Simulation summary

C13H22O2 [P21] | r2SCAN+rVV10 | electron mass (along b): 1.5 m_e | electron mass (at 21° from the normal to the bc plane): 4.2 m_e | electron mass (at 16° from [10−1]): 14 m_e
C₁₂H₁₂BrNO₅ [P2₁] | r2SCAN+rVV10 | electron mass (along a): 2.4 m_e | electron mass (along b): 12 m_e
LuAg(SO4)2 [P21/m] | r2SCAN meta-GGA | electron mass (along b): 0.50 m_e | electron mass (along a): 0.66 m_e | electron mass (normal to the ab plane): 0.92 m_e
Rb3At2Br [Immm] | r2SCAN+rVV10 | electron mass (along b): 0.31 m_e | electron mass (along c): 0.32 m_e | electron mass (along a): 0.32 m_e
C₇H₁₂N₁₂O₄S [P-1] | r2SCAN+rVV10 | electron mass (at 7° from b): 4.6 m_e | electron mass (at 7° from the normal to the bc plane): 12 m_e
Li₂Sn(OH)₆·2H₂O [P2₁/c] | r2SCAN meta-GGA | electron mass (along b): 0.51 m_e | electron mass (across that direction): 0.53 m_e
Cr₃Am(BO₃)₄ [C2] | r2SCAN+U | electron mass (at 6° from c): 18 m_e
C₄H₈F₂O₆Pb₂S₂ [C2/c] | r2SCAN+rVV10 | electron mass (along b): 1.3 m_e | electron mass (along c): 1.5 m_e
calcium lanthanum bismuth oxide CaLa₂BiO₆ [R3] | r2SCAN meta-GGA | electron mass (in the ab plane): 19 m_e | electron mass (along c): 34 m_e
CsCN₅ [P2₁/c] | r2SCAN meta-GGA | electron mass (along a): 9.9 m_e
bismuth iron titanium oxide Bi₅FeTi₃O₁₅ [P2₁] | r2SCAN+U | electron mass (along b): 5.8 m_e | electron mass (along a): 27 m_e
Na₂ScInSi₄O₁₂ [C2] | r2SCAN meta-GGA | electron mass (at 2° from [10−1]): 0.51 m_e | electron mass (across that direction): 0.52 m_e
Rb3Fe(PO4)2 [C2/m] | r2SCAN+U | electron mass (along a): 3.9 m_e | electron mass (along b): 11 m_e
Rb₂FeGeF₆ [Immm] | r2SCAN+U | electron mass (along a): 7.6 m_e | electron mass (along b): 7.8 m_e | electron mass (along c): 8.6 m_e
Zn₃PCl₃ [Pm] | r2SCAN+rVV10 | electron mass (at 18° from [101]): 0.31 m_e | electron mass (along b): 0.33 m_e | electron mass (at 16° from [10−1]): 0.34 m_e
strontium titanium molybdenum oxide Sr₂TiMoO₆ [C2/m] | r2SCAN+U | electron mass (along b): 0.45 m_e | electron mass (at 2° from c): 0.55 m_e | electron mass (at 2° from the normal to the bc plane): 3.7 m_e